Calculated properties

[PBE] Ge1 W1(001) surface (space group P213, no. 198), t_film = 7.5 Å: mean distance to the nearest neighbour = 2.540 Å, distance between the film's outermost nuclei = 6.570 Å, shortest distance between two atoms = 2.523 Å